r2SCAN+rVV10 predicts that the reaction N-H* + SiH2Cl2 → N-SiHCl2* + H2 (first ligand exchange) on (0001)-oriented beta-Si3N4 with surface concentrations of 6.0 NH2/nm2 and 6.0 NH/nm2 (1.50 nm² surface cell) (remark: not checked against measurements) has an initial-state adsorption energy ΔE_ads (negative if energetically favourable) of -0.58 eV.
rev-vdW-DF2//r2SCAN+rVV10 predicts that the reaction SiH3Cl(g) → SiH3* + Cl* (dissociative adsorption) at two bonded surface atoms (bare Si and bare Si) on otherwise H-saturated Si(110) (surface cell area 1.25 nm²) (remark: not checked against measurements) has a binding energy before reaction (negative if bound) of -0.39 eV and a product energy referenced to the separated reactants of -2.21 eV.
r2SCAN+rVV10 predicts that the reaction OH* + CF3COOH → O2CCF3* + H2O (surface group's replacement) on hydroxylated monoclinic-phase HfO2 (-111), OH site density 2.3 per nm² terminal plus 2.3 per nm² bridging (surface cell area 1.31 nm²) (remark: not checked against measurements; a more strongly bound state lies off this path) has a binding energy before reaction (negative if bound) of -0.97 eV.
ωB97M-V//r2SCAN+rVV10 gives the reaction SiHCl3(g) → SiCl3* + H* (dissociative adsorption; SiCl3 goes to the Si atom and H to the C atom) at two bonded surface atoms (bare Si and bare C) on otherwise H-covered (11-20) surface of 4H-SiC (surface cell area 1.07 nm²) (remark: not checked against measurements) a binding energy before reaction (negative if bound) of -0.64 eV and a product energy referenced to the separated reactants of -3.07 eV.
HSE06-D3(BJ)//r2SCAN+rVV10 predicts that the reaction NH3(g) + Cl* → NH2* + HCl(g) (exchange with a surface group; the molecule's H atom bonds to the surface group's Cl atom, and the rest of the molecule stays on the surface) at a surface Ga atom on H-terminated GaN(0001) apart from the reaction site (H on 3 of every 4 surface atoms, including a neighbouring Ga, 1.05 nm² slab cell) (remark: not checked against measurements) has a binding energy before reaction (negative if bound) of -2.17 eV and a reaction energy from separated reactants to separated products of 0.77 eV.
HSE06-D3(BJ)//r2SCAN+rVV10 gives the reaction O-BCl2* + NH3 → O-BCl(NH2)* + HCl (co-reactant's ligand exchange; following O-H* + BCl3 → O-BCl2* + HCl; the grafted B is bonded to one O of the surface) on hydroxylated α-cristobalite SiO2(101) with 4.9 single silanols per nm² (surface cell area 1.63 nm²) (remark: not checked against measurements) a binding energy before reaction (negative if bound) of -1.59 eV and a reaction energy from separated reactants to separated products, best site found of -0.48 eV.
rev-vdW-DF2//r2SCAN+rVV10 gives the ligand transfer F* + SiCl4 → Cl* + SiFCl3, which hands Cl to the added Al atom (originally bonded to 5 F; already with 1 Cl in place of as many F) on (01-12) face of α-AlF3 after addition of one AlF3 formula unit (surface unit cell of 1.92 nm²) (remark: not checked against measurements) an initial-state adsorption energy E_ads (negative values indicate binding) of -0.48 eV, a reaction energy from the separated reactants to the separated products of 0.03 eV, an E(adsorbed products) − E(separated reactants) of -0.80 eV and an energy of the desorbed gaseous product relative to its adsorbed state of 0.82 eV.
ωB97M-V//r2SCAN+rVV10 with a CCSD(T) cluster correction predicts that the reaction NH3(g) → NH2* + H* (dissociative adsorption; NH2 goes to the Si atom and H to the Ge atom) at the two atoms of one dimer (bare Si and bare Ge) on otherwise H-terminated Si(001)-(2×1) (surface cell area 2.36 nm²) (remark: not checked against measurements) has a binding energy before reaction (negative if bound) of -1.46 eV and a product energy referenced to the separated reactants of -2.12 eV.
ωB97M-V//r2SCAN+rVV10 gives the reaction O-Hf(NEtMe)3* + H2O → O-Hf(NEtMe)2(OH)* + HNEtMe (co-reactant's ligand exchange; following O-H* + Hf(NEtMe)4 → O-Hf(NEtMe)3* + HNEtMe; the grafted Hf is bonded to one O and two OH of the surface) on hydroxylated α-Al2O3(0001), with 15.3 bridging OH per nm² (1.37 nm² cell) (remark: not checked against measurements) a binding energy before reaction (negative if bound) of -0.61 eV, a reaction energy from separated reactants to separated products of -0.65 eV, a reaction energy from separated reactants to separated products, best site found of -0.74 eV, a reaction energy excluding product desorption (separated reactants to adsorbed products) of -1.28 eV and an energy needed to release the adsorbed product into the gas phase of 0.63 eV.
rev-vdW-DF2//r2SCAN+rVV10 gives the reaction P(SiH3)3(g) + Cl* → P(SiH3)2* + SiH3Cl(g) (exchange with a surface group; the two bonds swap partners) at a surface Ge atom on Cl-covered Ge(001)-2×1 (2.56 nm² cell) (remark: not checked against measurements) a binding energy before reaction (negative if bound) of -0.36 eV, a reaction energy from separated reactants to separated products of -0.39 eV, a reaction energy excluding product desorption (separated reactants to adsorbed products) of -0.40 eV and an energy needed to release the adsorbed product into the gas phase of 0.02 eV.
HSE06-D3(BJ)//r2SCAN+rVV10 predicts that the ligand transfer O* + SOCl2 → O-SOCl* + Cl*, which hands Cl to a top Sn atom (originally bonded to 5 O) on adsorbate-free rutile-type SnO2(110) (surface unit cell of 1.29 nm²) (remark: not checked against measurements; sensitive to the slab's thickness) has an initial-state adsorption energy E_ads (negative values indicate binding) of -1.01 eV and an energy of reaction, separated reactants to product of -3.08 eV.
RPBE//r2SCAN+rVV10 predicts that the reaction O-H* + Hf(NMe2)4 → O-Hf(NMe2)3* + HNMe2 (first ligand exchange) on OH-covered wurtzite ZnO(0001) with 5.6 bridging OH groups per nm² (surface cell area 1.08 nm²) (remark: not checked against measurements; the polar slab has an unscreened field) has a binding energy before reaction (negative if bound) of -0.24 eV, a reaction energy from separated reactants to separated products of -0.87 eV, a reaction energy excluding product desorption (separated reactants to adsorbed products) of -0.75 eV and an energy needed to release the adsorbed product into the gas phase of -0.12 eV.